Simulation summary

[r2SCAN] Co2Ni in #164: magnetic moment = 1.44 μB per atom
[revTPSS] Au7Hg in #139: density = 18.87 g/cm³, states at Fermi level = 0.30 per eV per atom
[r²SCAN+rVV10] Al3SbTe3 in Pmn21: volume = 31.0 Å³ per atom
[r²SCAN+rVV10] hexagonal antiperovskite Ba3SbN: formation energy = -1.13 eV per atom
[r2SCAN] CaMg3Ni2H8 in C2/c: shear modulus = 28 GPa, Young's modulus = 71 GPa
[r2SCAN] Fe5ZnB2 in #140: density = 7.49 g/cm³, energy above competing phases = 104 meV/atom, cohesive energy = 4.73 eV/atom, states at Fermi level = 0.42 per eV per atom
[r²SCAN+rVV10] cadmium(II) telluride in #61: formation energy = -0.46 eV per atom; vs observed: CdTe (F-43m): formation enthalpy = -24.3 kcal/mol (298 K)
[r2SCAN] WRu2Ir in #123: root-mean-square Fermi velocity = 5.60 10⁵ m/s, plasma frequency along a = 6.27 eV, plasma frequency along b = 6.27 eV, plasma frequency along c = 6.13 eV
[r2SCAN] Ho2Co2Al in #71: volume = 18.2 Å³ per atom
[r2SCAN] Pd3Te in #139: volume = 19.7 Å³ per atom
[r2SCAN] Sc12AlSe16 in #217, face: (1 0 0): mean surface energy of the equilibrium shape = 0.46 J/m², share of the equilibrium shape on its main form of face = 100 %, flatness of the equilibrium shape = 1, elongation of the equilibrium shape = 1, sphericity of the equilibrium shape = 0.81, formation energy of a 5 nm particle = -1.767 eV per atom
[r2SCAN] Ra4Nb6O13 in #139, (0 0 1) surface plane: surface energy = 0.30 J/m²